Simulation summary

According to DFT-LDA, SnSr2Ba2S5 (Cm) (remark: doubtful: the cell and its end members may not have kept one structure) has a ΔH_mix relative to Sr4SnS5 (I4/m) and Ba4SnS5 (I4/m) of 10.82 meV per atom.